Formula  Space group  System  Functional  Remark  Result
orthorhombic PbGe3Si  Imm2, no. 44  -1.5% uniaxial deformation along [010]  HSE06  -  electronic DOS in a window of about ±0.2 eV centered on the Fermi energy 0.028 states/eV per atom; E_strain 1.906 meV/atom; longitudinal stress in uniaxial tension (+) or compression (−) -1.599 GPa
InGa5Bi6  P3m1  on the lattice of InGa5Sb6  MACE-MPA-0+D3(BJ) (machine-learned potential)  without LO-TO splitting  highest Γ-point phonon frequency 208 cm⁻¹
orthorhombic CsMgAgS2  Cmme, no. 67  +3% biaxial strain parallel to (010)  HISS+SOC  -  lowest q = 0 optical phonon frequency ν_opt (minus sign if imaginary) 18.48 cm⁻¹
cubic Mo6RuAl  Pm-3, no. 200  -  OFR2  -  volume 15 Å³/atom
RbBeP  P-6m2  -  PBEsol  -  hole eff. mass (directional harmonic avg.) 0.451 m_0; isotropic shear modulus μ (Hill approximation) 34.02 GPa; Hill-averaged Young's modulus 81.98 GPa; elastic constant C11 125.3 GPa; elastic constant C12 30.46 GPa
cubic Pd3Zn  Pm-3m, no. 221  +1.5% (001) biaxial strain, out-of-plane dimension fixed  r2SCAN+rVV10  -  electronic DOS in a window of about ±0.2 eV centered on the Fermi energy 1.030 states/eV per atom; Fermi velocity averaged over the Fermi surface 3.588 10⁵ m/s
Cs2KTlF4  Cm  -  PET-MAD-S 1.6 (machine-learned potential)  -  volume 25 Å³/atom
monoclinic Ba4CoCuO6  C2/m, no. 12  -  mTASK  -  largest local spin magnetic moment μ_spin 2.967 Bohr magnetons
Na4Br3I  I-42m  -  r2SCAN  doubtful  hole eff. mass (directional harmonic avg.) 2.997 m_0
rhombohedral LuAgSSe  R-3m, no. 166  +3% (11-20) biaxial strain, out-of-plane dimension fixed  PBEsol  without LO-TO splitting  highest Γ-point phonon frequency 280 cm⁻¹
monoclinic LaCoAl  C2/m, no. 12  -  r2SCAN  -  volume 20 Å³/atom
orthorhombic Ir2CuZn3  Cmmm, no. 65  using the Ir2AuZn3 cell parameters  PBEsol  -  lowest q = 0 optical phonon frequency ν_opt (minus sign if imaginary) 44.33 cm⁻¹
Mo4W5  P-3m1  +4.5% shear strain between [1-100] and [0001]  CHGNet 0.3.0 (machine-learned potential)  -  lowest q = 0 optical phonon frequency ν_opt (minus sign if imaginary) 59.11 cm⁻¹
Ti2Bi  I4/mmm  +1% biaxial strain in the (100) plane  PET-OMat-S (machine-learned potential)  -  lowest q = 0 optical phonon frequency ν_opt (minus sign if imaginary) 66.03 cm⁻¹
cubic SiC2As4  Pn-3m, no. 224  -  r2SCAN  -  theoretical density 1.194 g/cm3; average nearest-neighbor distance 1.860 Å; a-axis lattice constant 9.928 Å; average first-shell bond length around the As site 1.744 Å
Ca2Mg3Au  R-3m  -  WC  -  heat of formation -0.3 eV atom⁻¹